First-principles data

compound; symmetry; case; method; remark; result
Ga2AlAs3; P3m1; (11-20)-oriented surface, film thickness 10.2 Å; SCAN; -; E_vac − E_CBM 4.2 eV
Fe4Se3S; -; sheet; PBE; doubtful; work function φ 4.4 eV
ordered W0.5Mo0.5O2; Cm; atomically thin sheet, number of layers: 1; HSE06@PBE; -; calculated direct gap Eg,dir 2.508 eV
RuCoSi2; -; (001) film, about 9 Å thick, with Pt for the outermost Ru; PBE; -; density of states within about 0.2 eV of the Fermi energy 0.656 states/eV per atom